Formula; Case; Functional; Remark; Nuclear quadrupole coupling constant C_Q of ¹⁷O [MHz]
amorphous InGaZnO4; O atom (bonded to 2 In and 1 Ga at 1.83 to 2.18 Å), defect-free, quenched sample 8; LAK on r2SCAN geometries; "such values missed their lab check; a learned potential made the glass"; 5.30